First-principles data

When H_i defect in amorphous In-Ga-Zn oxide, cation ratio In:Ga:Zn = 1:3:2 (EF − E_CBM = 0, Δμ = 0 with respect to ½H2) is calculated with HSE06 (relaxed in HSE06) (remark: a learned potential made the glass; the activation energy is too high, to judge by measurements), the standard deviation across samples of the minimum formation energy plus long-range diffusion barrier, charge +1 is 0.08 eV.
When interstitial H in amorphous In-Ga-Zn oxide (In:Ga:Zn = 2:1:2) (Fermi level at the conduction band minimum, against ½H2) is calculated with HSE06 (remark: a learned potential made the glass; the activation energy is too high, to judge by measurements), the standard deviation across samples of the minimum formation energy plus long-range diffusion barrier, charge +1 is 0.13 eV.
When H_i in a-In-Zn-O (In:Zn = 2:1) (EF − E_CBM = 0, Δμ = 0 with respect to ½H2) is calculated with HSE06 (relaxed in HSE06) (remark: a learned potential made the glass; the activation energy is too high, to judge by measurements), the standard deviation across samples of the minimum formation energy plus long-range diffusion barrier, charge +1 is 0.06 eV.
We ran HSE06 on interstitial H in a-InGaZnO4 cooled at a rate of 270 K ps⁻¹ (EF − E_CBM = 0, Δμ = 0 with respect to ½H2) (remark: a learned potential made the glass; the activation energy is too high, to judge by measurements) and found that its standard deviation across samples of the minimum formation energy plus long-range diffusion barrier, charge +1 is 0.13 eV.
When V_O defect in amorphous Ga2O3 (EF − E_CBM = 0, Δμ = 0 with respect to ½O2) is calculated with r2SCAN (remark: a learned potential made the glass; not checked against measurements), the standard deviation across samples of the minimum formation energy plus long-range diffusion barrier, charge +2 is 0.30 eV.
We ran HSE06 (relaxed in HSE06) on V_O defect in amorphous In-Ga oxide, In/Ga = 3/1 (EF − E_CBM = 0, Δμ = 0 with respect to ½O2) (remark: a learned potential made the glass; not checked against measurements) and found that its standard deviation across samples of the minimum formation energy plus long-range diffusion barrier, charge +2 is 0.26 eV.
We ran HSE06 on H_i defect in amorphous In-Ga-Zn oxide, cation ratio In:Ga:Zn = 5:1:3 (EF − E_CBM = 0, Δμ = 0 with respect to ½H2) (remark: a learned potential made the glass; the activation energy is too high, to judge by measurements) and found that its standard deviation across samples of the minimum formation energy plus long-range diffusion barrier, charge +1 is 0.04 eV.
When H_i defect in amorphous In-Ga-Zn oxide, cation ratio In:Ga:Zn = 3:2:1 (EF − E_CBM = 0, Δμ = 0 with respect to ½H2) is calculated with HSE06 (remark: a learned potential made the glass; the activation energy is too high, to judge by measurements), the standard deviation across samples of the minimum formation energy plus long-range diffusion barrier, charge +1 is 0.09 eV.
When H_i in a-In-Zn-O (In:Zn = 1:3) (EF − E_CBM = 0, Δμ = 0 with respect to ½H2) is calculated with HSE06 (remark: a learned potential made the glass; the activation energy is too high, to judge by measurements), the standard deviation across samples of the minimum formation energy plus long-range diffusion barrier, charge +1 is 0.12 eV.
When O-site vacancy in amorphous quaternary In–Ga–Zn–O, In:Ga:Zn = 1:1:2 (EF − E_CBM = 0, Δμ = 0 with respect to ½O2) is calculated with HSE06 (relaxed in HSE06) (remark: a learned potential made the glass; not checked against measurements), the standard deviation across samples of the minimum formation energy plus long-range diffusion barrier, charge +2 is 0.19 eV.
When V_O defect in amorphous In-Ga oxide, In/Ga = 1/2 (EF − E_CBM = 0, Δμ = 0 with respect to ½O2) is calculated with HSE06 (relaxed in HSE06) (remark: a learned potential made the glass; not checked against measurements), the standard deviation across samples of the minimum formation energy plus long-range diffusion barrier, charge +2 is 0.28 eV.
When O-site vacancy in amorphous quaternary In–Ga–Zn–O, In:Ga:Zn = 1:3:6 (EF − E_CBM = 0, Δμ = 0 with respect to ½O2) is calculated with HISS (remark: a learned potential made the glass; not checked against measurements), the standard deviation across samples of the minimum formation energy plus long-range diffusion barrier, charge +2 is 0.41 eV.
When O-site vacancy in amorphous quaternary In–Ga–Zn–O, In:Ga:Zn = 1:2:1 (EF − E_CBM = 0, Δμ = 0 with respect to ½O2) is calculated with HISS (remark: a learned potential made the glass; not checked against measurements), the standard deviation across samples of the minimum formation energy plus long-range diffusion barrier, charge +2 is 0.33 eV.
We ran HSE06 (relaxed in HSE06) on H_i in a-In-Ga-O (In:Ga = 2:1) (EF − E_CBM = 0, Δμ = 0 with respect to ½H2) (remark: a learned potential made the glass; the activation energy is too high, to judge by measurements) and found that its standard deviation across samples of the minimum formation energy plus long-range diffusion barrier, charge +1 is 0.06 eV.